* triclinic Ga2S6Se3Te9Zn16 (P1), intermediate pair configuration: HSE06 hybrid DFT calculated widest gap near the Fermi level 1.286 eV, calculated gap between filled and empty levels 1.286 eV
* Sn4GeSeTe4 (Cm), neutral Ge-on-Sn antisite (site 4 of 4), 30-atom cell: HSE06@PBE calculated widest gap near the Fermi level 0.266 eV, calculated gap between filled and empty levels 0.266 eV